DFT results

Within rev-vdW-DF2, SnMnCl6 (space group No. 146) is found to have a mean electron effective mass of 1.11 m_e.
InScYN3 (space group No. 156) was studied in vdW-DF2, where its mean electron effective mass equals 0.52 m_e.
Within PBEsol+U, ScCu2InO4 (space group C2/m) is found to have a mean electron effective mass of 0.47 m_e.
Sc3GaAlN5 (space group R3m) was studied in DFT-LDA, where its mean electron effective mass equals 0.39 m_e.
Within DFT (PBE), PbZn2GeO6 (space group No. 146) (remark: doubtful: the gap is so narrow that the bands may be inverted) is found to have a mean electron effective mass of 0.14 m_e.
Within DFT (PBE), defect chalcopyrite zinc thiogallate (+2% biaxial strain parallel to (001), zero out-of-plane strain) is found to have a mean electron effective mass of 0.22 m_e.
MoW3Se8 (space group No. 25) was studied in GFN1-xTB (tight binding), where its mean electron effective mass equals 0.68 m_e.
Within PBE+D3(BJ), demicheleite-(Br) (bismuth sulfobromide) (+1.2% uniaxial strain parallel to [001]) is found to have a mean electron effective mass of 0.39 m_e.
Within r²SCAN+rVV10, HfCaSc2O6 (space group No. 148) (3 GPa) (remark: doubtful) is found to have a mean electron effective mass of 1.44 m_e.
cubic barium zirconate (space group No. 221) was studied in DFT (PBE), where its mean electron effective mass equals 0.50 m_e.
HfSSe (space group No. 160) (+1% uniaxial strain parallel to [1-100]) was studied in DFT (PBE), where its mean electron effective mass equals 0.28 m_e.
BaSrTi2O6 (space group Amm2) (at 8 GPa) was studied in r2SCAN meta-GGA, where its mean electron effective mass equals 0.59 m_e.